When Pb1 Sn3 Te4 [No. 221] is calculated with HSE, the calculated Eg (direct) is 0.21 eV. We ran derived from the RPA on formation and cohesion (on r²SCAN's orbitals) on Al2 O5 Pb1 [No. 63] and found that its formation energy per oxygen atom in the random phase approximation is -3.77 eV. We ran r²SCAN on F6 Pb1 Zr1 [No. 67] and found that its cell volume per atom is 14 Å3/atom. When Ba2 H6 Pt1 [No. 64] is calculated with HSE, the calculated Eg (direct) is 2.72 eV and the calculated band gap in the presence of spin-orbit coupling is 2.62 eV. When the (301) surface of Pt3Ge [I4/mcm] is calculated with r²SCAN, the surface formation energy is 1.5 J/m2. When the CuPt-ordered Ga0.5Al0.5As(11-20) surface [No. 160] is calculated with r²SCAN, the surface formation energy is 0.8 J/m2. When Ca1 Ni2 O4 [No. 63] is calculated with r²SCAN, the bulk modulus K is 183 GPa. When Ca1 Cu3 O12 Sn4 [No. 204] is calculated with r²SCAN+U+rVV10, the bipolar splitting is 0.00 eV. We ran HSE on Ba1 O10 Sc2 Si3 [No. 11] and found that its calculated energy band gap is 6.8 eV. We ran r²SCAN on the Gd1 La2 O3(10-11) surface [No. 164] and found that its vacuum work function is 2.6 eV. When Ag2Al2Te3S [C2] is calculated with a learned potential, Reuss's bound at 300 K, on a structure that the potential relaxed and DFT didn't, the Reuss-averaged bulk modulus BR at 300 K (ML potential) is 52.8 GPa. When Sr3Au8 [Immm] is calculated with the RPA on the volume (on r²SCAN's orbitals), the V_RPA is 23.47 Å3/atom. We ran r²SCAN on Ba2CaMoO6 [Fm-3m] and found that its formation energy per atom is -3.0 eV per atom. When the Mn2 Pd5 Sn1(201) surface [No. 55] is calculated with r²SCAN, the surface formation energy is 1.4 J/m2. When As3 Ca1 Na1 O9 [No. 2] is calculated with HSE, the calculated Eg (direct) is 5.18 eV. We ran r²SCAN on Ni1 P2 Y1 [No. 119] and found that its net magnetic moment μ is 0.0 Bohr magnetons per atom. We ran derived from r²SCAN and from the RPA on formation and cohesion (on r²SCAN's orbitals) on Mg8 Pd1 [No. 139] and found that its abs(ΔEf(RPA) − ΔEf(DFT)) is 0.015 eV per atom. When Ba2 O3 Sr1 [No. 164] is calculated with diffusion Monte Carlo on cohesion (with LDA's fixed nodes), the DMC cohesive energy is 5.08 eV per atom. We ran HSE on H4 Rb2 Zn1 [No. 62] and found that its calculated energy band gap is 5.2 eV. When the Al1 Co3 Fe2(100) surface [No. 65] is calculated with r²SCAN, the vacuum work function is 4.9 eV. We ran DFT-LDA on Ga2GeSe [I-42d] (compare: mixture) and found that its volume in the local-density approximation is 22.84 Å3/atom and its formation energy in the local density approximation is -0.265 eV per atom. We ran HSE on Ba2CaTeO6 [Fm-3m] and found that its calculated Eg (direct) is 5.22 eV. When the ordered AuBr0.5Cl1.5(110) surface [No. 2] is calculated with r²SCAN+rVV10, the vacuum work function is 6.5 eV. When the Ni2 Si1 Zn3(211) surface [No. 227] (treated as non-magnetic) is calculated with r²SCAN, the surface formation energy is 1.6 J/m2. When Ba3 O7 Ru2 [No. 139] is calculated with r²SCAN+DMFT at 600 K, paramagnetic, the equal-time local moment from DMFT is 1.812 Bohr magnetons, the DMFT persistent local moment is 1.16 Bohr magnetons and the paramagnetic DMFT band gap is 0.0 eV. When Ca1 Mg1 S2 [No. 166] is calculated with the relaxation of a second structure type (r²SCAN), the uncorrected DFT energy gap of the chalcopyrite-type structure is 4.08 eV. When Co3(AsO4)2 [P21/c] (temperature: 1200) is calculated with PET-OMat corrected by r²SCAN+U, by classical dynamics, the average linear CTE (300–1200 K, MD with a DFT-corrected MLIP) is 13.7 ppm/°C. We ran r²SCAN+rVV10 on c-Na3PS4 and found that its G-modulus is 7 GPa and its elastic modulus (E) is 18 GPa. When orthorhombic CaVO3 [No. 62] is calculated with spin-polarised G0W0 from HSE06, the HSE06+G0W0 offset of the lowest empty d level above the conduction band minimum is 0.00 eV. We ran r²SCAN on the (40-1) surface of Fe8Co2Cu [C2/m] and found that its surface formation energy is 2.6 J/m2. We ran r²SCAN on ZrIrAl5 [P4/mmm] and found that its formation energy per atom is -0.7 eV per atom. We ran r²SCAN on Mn1 S4 Zn3 [No. 115] and found that its density ρ is 3.94 g/cm^3, its E_compound − E_competing phases is 6 meV per atom and its cohesive energy per atom is 3.44 eV per atom.